First-principles data

At the HSE06 level, Cu2MnCl4 in Cmmm shows a calculated band-gap energy of 3.29 eV.

According to r²SCAN, TlBa2YF8 in No. 119 has a calculated band-gap energy of 4.97 eV.